Computed values

Calculations on an O atom (of a hydroxyl; neighbours In at 2.17 Å (which has 6 O), In at 2.19 Å (3 O); H at 1.048 Å; 1.05 Å from the defect) at interstitial H (charge -1; as a hydroxyl; nearest metals Ga at 2.2 Å, In at 2.6 Å, In at 2.6 Å, Zn at 2.9 Å and In at 3.4 Å) in amorphous InGaZnO4 (cooled at 270 K/ps) with LAK ΔSCF on r2SCAN geometries (remark: a learned potential made the glass; it may ionize in a larger cell; metals trap two of the electrons, and in HSE06 such forms are almost never as stable as charge +1; without the cell's charged background, about 0.2 eV higher per unit of positive charge) yield an O 1s chemical shift in binding energy, referenced to the average of all O sites in the defect-free film of 0.09 eV.